formula; symmetry; case; method; remark; calculated VBM–CBM gap [eV]; measured
ZnSiO3; R3c; -; DFT (PBEsol); -; 3.66; -
Sc2Ag2Cu2InGa; P-4m2, #115; superlattice, 2/2 stacking; DFT (PBEsol); -; 0.00; -
ZrPdGa intermetallic; P6_3/mmc, #194; -; HSE06 hybrid DFT; -; 0.00; -
Cu3Ag3Sn2 intermetallic; P2_1/m, #11; superlattice, 2/2 stacking; HSE06 hybrid DFT; -; 0.00; -
Rb2Sn2AsBi; P3m1, #156; -; DFT (PBEsol); doubtful: the gap is so narrow that the bands may be crossed or inverted; 0.11; -
BaCrNiAs2; I-4m2; -; r2SCAN meta-GGA; doubtful; 0.00; -
AgAu intermetallic; Pmma, #51; superlattice, 3/3 stacking; DFT-LDA; -; 0.00; -
HfTiPd6 intermetallic; P4/mmm, #123; superlattice, 1/1 stacking; HSEsol; -; 0.00; -
MoTeSeF; P2/m, #10; superlattice, 1/1 stacking; DFT (PBEsol); -; 0.00; -
lanthanum palladium platinum germanide La2PdPtGe4; Amm2, #38; superlattice, 1/1 stacking; r2SCAN meta-GGA; -; 0.00; -
Hf3Nb3Sn2; R-3; 2 + 2 superlattice; r2SCAN+D3(BJ)-ATM; -; 0.00; -
rock-salt ZnS; Fm-3m; -; TPSS; -; 0.00; ZnS (cubic, F-43m): band gap 3.8 eV (single crystal)